| crystal | symmetry | system | theory | remark | result |
|---|---|---|---|---|---|
| trigonal TiSn3S6Se2 | P3m1 | neutral vacancy on the Sn sublattice (site 3 of 3), calculated in a cell of 36 atoms | r2SCAN+rVV10 | - | computed gap between filled and empty levels 0.000 eV |
| trigonal YSc3C2S2 | P3m1 | As-for-S substitution (next to 3 Sc and 3 Y), doped with 12.5% arsenic | TASK | - | computed gap between filled and empty levels 0.000 eV |
| tetragonal CdSnZn2Te4 | I-4 | In-for-Cd substitution, substituted fraction x = 1/4 | HSE06 hybrid DFT | - | computed gap between filled and empty levels 0.000 eV |
| rhombohedral Bi10Se3 | R-3m | Te-for-Se substitution (3-fold site), substituted fraction x = 1/12 | optB86b-vdW | - | computed gap between filled and empty levels 0.000 eV |
| orthorhombic AgNi2GaF8 | Cmmm | neutral Ga antisite on the Ni site, calculated in a cell of 24 atoms | HSE06 hybrid DFT | - | computed gap between filled and empty levels 0.129 eV; net spin moment of the cell 5 μB; largest spin moment on one atom 1.807 μB |
| α-CuInSe2 | - | Rh-for-In substitution, substituted fraction x = 1/8 | DFT (PBEsol) | - | computed gap between filled and empty levels 0.000 eV |
| orthorhombic ZrPdSi | Pnma | Nb-for-Zr substitution, substituted fraction x = 1/8 | HSE06 hybrid DFT | - | computed gap between filled and empty levels 0.000 eV |
| monoclinic In5Ga2As7 | Cm | Ge-for-Ga substitution (site 1 of 2), substituted fraction x = 1/6 | DFT-LDA | - | computed gap between filled and empty levels 0.000 eV |
| InSiTe3 | P-31m | Au substituting for In, 1 in 6 | HSE06 hybrid DFT | - | computed gap between filled and empty levels 0.000 eV |
| monoclinic TiMo2S3Se3 | Cm | Bi-for-S substitution (next to 1 Mo and 2 Ti), substituted fraction x = 1/9 | HSE06+D3(BJ) | doubtful: a missing or small moment may come from starting with too little spin, or none | computed gap between filled and empty levels 0.000 eV |
| monoclinic FeC6N6H8O2 | C2/m | S-for-O substitution, substituted fraction x = 1/4 | HSE06 hybrid DFT | - | computed gap between filled and empty levels 3.120 eV; net spin moment of the cell 8 μB; largest spin moment on one atom 3.644 μB |
| monoclinic CdBiS2Cl | C2/m | Te-for-Cl substitution, substituted fraction x = 1/6 | GW (G0W0 from r2SCAN) | - | computed gap between filled and empty levels 0.880 eV |
| orthorhombic ordered Sn0.125Ge0.25Si0.625 | Pmm2 | neutral vacancy on the Ge sublattice (site 2 of 2), calculated in a cell of 32 atoms | LAK | - | computed gap between filled and empty levels 0.000 eV |
| Ba2MgMoO6 | Fm-3m | Au substituting for Mg, 1 in 4 | MGGAC | - | computed gap between filled and empty levels 0.000 eV |
| rhombohedral CdSn3Se4 | R-3m | neutral Cu interstitial defect, calculated in a cell of 32 atoms | r2SCAN-L | - | computed gap between filled and empty levels 0.000 eV |
| tetragonal NaBa4CuC2O10 | I-42m | neutral vacancy on the C sublattice, calculated in a cell of 36 atoms | DFT (PBEsol) | - | computed gap between filled and empty levels 0.624 eV |
| monoclinic SnGeSSe3 | C2/m | neutral vacancy on the Se sublattice (site 3 of 3), calculated in a cell of 24 atoms | rVV10 | doubtful: it relaxed to a cell whose proportions differ from the given one's by over 8% | computed gap between filled and empty levels 0.000 eV |
| Mg2TiO4 | Pbam | Bi substituting for Ti, 1 in 4 | r2SCAN meta-GGA | - | computed gap between filled and empty levels 0.000 eV |
| tetragonal YbMnSb2 | P4/nmm | - | r2SCAN meta-GGA | - | computed gap between filled and empty levels 0.000 eV |
| monoclinic SrAgCrSe3 | P2_1/m | neutral Se antisite on the Ag site, calculated in a cell of 24 atoms | HSE06 hybrid DFT | doubtful: the moment doesn't fit the electron count, so bands are partly filled on this k-mesh | computed gap between filled and empty levels 0.000 eV; net spin moment of the cell 12 μB; largest spin moment on one atom 3.275 μB |
| monoclinic Mg3WO6 | P2_1/c | Ta-for-W substitution, substituted fraction x = 1/4 | DSH | doubtful: the k-mesh, or the interpolation on it, may be too coarse | computed gap between filled and empty levels 0.574 eV |
| cubic Ti3InN | Pm-3m | As-for-Ti substitution, substituted fraction x = 1/24 | r2SCAN meta-GGA | - | computed gap between filled and empty levels 0.000 eV |
| tetragonal PtS | P4_2/m | Mo-for-Pt substitution (site 3 of 3), substituted fraction x = 1/16 | HSE06 hybrid DFT | - | computed gap between filled and empty levels 0.531 eV; net spin moment of the cell 4 μB; largest spin moment on one atom 2.970 μB |
| hexagonal GeSi2 | P6_3/mmc | Ga-for-Ge substitution, substituted fraction x = 1/12 | rev-vdW-DF2 | - | computed gap between filled and empty levels 0.000 eV |